Simulation summary

Formula & Symmetry & System & Method & Remark & Result \\
\hline
InAgSi2O6 & I-42m & - & PW91 & doubtful: it includes the strain energy of another functional's geometry & heat of formation -1.6 eV/atom \\
GeSb2Se4 & - & two-dimensional crystal, -0.75% biaxial strain in its plane & HSE06@PBE & - & calculated band gap 0.5 eV \\
GdGa3O6 & No. 146 & - & PBEsol+D3(BJ)+U & - & calculated band gap 2.4 eV \\
ZrPtSe4 & No. 164 & - & PBE+D3(BJ) & - & theoretical density 7.495 g/cc; nearest-neighbor distance averaged over all atoms 2.601 Å; unit-cell edge length a 3.729 Å; c-axis lattice parameter 11.08 Å; average nearest-neighbor distance at the 6-coordinate Zr site 2.688 Å \\